formula, symmetry, case, method, remark, result
orthorhombic AlGa2In2Sb5, Imm2, -, PET-OMAD-S+D3(BJ) (machine-learned potential), -, formation energy from the elements -0.02 eV/atom
trigonal N3Sc2Ti, P-3m1, -, DFT-HSE06, doubtful: it includes the strain energy of another functional's geometry, formation energy from the elements -2.01 eV/atom
ZnAl2Se4, P-42m, +1.5% uniaxial strain along [110], PBEsol+U, without LO-TO splitting, top zone-centre optical mode 398 cm^-1
tetragonal La4O8Pd3, I4/mmm, "+1.6% (001) biaxial strain, out-of-plane dimension fixed", MACE-MPA-0 (machine-learned potential), -, minimum optical phonon frequency ω_min at the Γ point (imaginary modes negative) -70.73 cm^-1